Computed values

r2SCAN meta-GGA gives migration of the aluminum interstitial in SiC (4H, q=+1) (remark: this method missed its lab check) a migration energy within the (0 0 1) plane of 1.25 eV.